Calculated properties

- MgSc2Pb2 in P4/mbm: DFT (r2SCAN) crystal density 7.174 g cm⁻³, mean nearest-neighbour distance 2.942 Å, unit cell dimension a 7.574 Å, lattice constant c 4.266 Å, mean Pb-site bond distance (CN = 9) 3.049 Å
- NbPt5Pd2 in I4/mmm: WC density of states within about 0.2 eV of the Fermi energy 0.958 states/eV per atom
- Cd5ZnSe3Te3 in P3m1: PET-MAD-S 1.6 (machine-learned potential) C44 10.89 GPa, isotropic Poisson ratio (VRH) 0.350, aggregate compressional wave velocity VP 3.339 km/s, speed of sound (shear waves, polycrystal) 1.603 km/s, θD^el 171.0 K
- InNbO4 in P2/c, -2% biaxial strain in the (001) plane: hybrid DFT (HSE06) calculated Eg 4.98 eV
- Ta3Mo5 in Imm2: DFT (r2SCAN) unit cell dimension a 3.204 Å, unit-cell parameter b 4.522 Å, lattice constant c 18.16 Å, crystal density 12.91 g cm⁻³, mean nearest-neighbour distance 2.738 Å
- La2YScO6 in P21/c, -0.8% biaxial strain in the (001) plane: DFT (PBEsol) calculated Eg 4.18 eV
- iron antimonate in I4_1md, (001) biaxial strain, ε = +1.2%: hybrid DFT (HSE06) calculated minimum direct band gap 3.025 eV, strain energy per atom 3.318 meV/atom, mean in-plane stress (negative in compression) 3.952 GPa
- CoNiCu6 in P4/mmm: EAM (force field) C44 88.94 GPa, isotropic Poisson ratio (VRH) 0.306, aggregate compressional wave velocity VP 4.842 km/s, speed of sound (shear waves, polycrystal) 2.562 km/s, θD^el 376.4 K
- IrWO4 in I4_1md: mBEEF enthalpy of formation -1.36 eV atom⁻¹
- ZrScC4 in P6/mmm: hybrid DFT (HSE06) C33 330.4 GPa, C44 135.3 GPa, isotropic Poisson ratio (VRH) 0.302, aggregate compressional wave velocity VP 8.573 km/s, speed of sound (shear waves, polycrystal) 4.569 km/s, θD^el 741.3 K
- IrPtCo6Si4 in Pm: PBEsol+DMFT largest local d moment surviving at long times in the paramagnet 0.367 Bohr magnetons, largest instantaneous d-shell moment m_inst 1.420 Bohr magnetons, quasiparticle mass enhancement factor m*/mb 1.544
- PbZnSbF in P4/nmm: DFT (PBEsol) reflectivity at 589 nm 49.55 %, RI at 589 nm 4.964, absorption index k at 589 nm 1.947, RI at 193 nm 0.824, absorption index k at 193 nm 1.898
- LiGaS2 in I-42d: DFT (PBEsol) hole eff. mass (directional harmonic avg.) 0.584 m_0, median optical transition energy 6.179 eV
- Ca2MoSeO8 in I-4, shear strain of +1.8% between the [110] and [001] directions: r2SCAN+rVV10 calculated minimum direct band gap 4.387 eV
- C27H20OSe2 in P-1: HSE06+D3 calculated minimum direct band gap 2.515 eV, hole eff. mass (directional harmonic avg.) 4.793 m_0
- CaMgZr2O6 in Pmn2_1: DFT (r2SCAN) hole eff. mass (directional harmonic avg.) 0.926 m_0